formula, system, functional, average effective coordination number of Ca, average bond length of Ca [Å], average effective coordination number of Hf, average bond length of Hf [Å], average effective coordination number of W, average bond length of W [Å]
"calcium and tungsten co-doped HfO2, monoclinic P21/c polymorph, 3.12% and 3.12% of cation sites respectively", "stress-free, Hf30CaWO64 SQS supercell, one configuration", r2SCAN+rVV10, 6.7, 2.279, 6.7, 2.124, 6.3, 1.974